Calculated properties

* adsorbate-free β-Ga$_2$O$_3$(010), top Ga atom (originally bonded to 3 O) carrying 3 Cl and 2 CO (the surface has 3 H on its O atoms), 1.37 nm² surface cell: r²SCAN+rVV10 (remark: a state may be metastable; the surface is metastable, as it has a lower form) Bader charge of the Ga atom 1.79 e, total Bader charge of the ligands -1.75 e, outward displacement of the Ga atom 2.25 Å, length of the Ga atom's shortest bond to the surface 1.85 Å, number of the Ga atom's remaining bonds to the surface 1
* (01$\bar{1}$2) GaF$_3$ at the fivefold site, top Ga atom (originally bonded to 5 F) carrying 1 PMe3, 2.01 nm² surface cell: r²SCAN+rVV10 Bader charge of the Ga atom 1.96 e, total Bader charge of the ligands 0.47 e, outward displacement of the Ga atom 0.39 Å, length of the Ga atom's shortest bond to the surface 1.92 Å, number of the Ga atom's remaining bonds to the surface 5